{"compound": "cubic perovskite SrTiO3", "system": "Ar interstitial", "method": "HSE06", "minimum Ar–O interatomic distance in charge state +2 [angstrom]": 2.41}
{"compound": "rutile GeO2", "space_group": "P42/mnm", "system": "interstitial Ar", "method": "HSE06", "minimum Ar–O interatomic distance in charge state 0 [angstrom]": 2.24}
{"compound": "orthorhombic SrBi2Ta2O9", "space_group": "Cmc2_1, No. 36", "system": "Ar interstitial", "method": "r²SCAN", "remark": "the guest may have taken a host atom's site", "minimum Ar–O interatomic distance in charge state +2 [angstrom]": 2.72}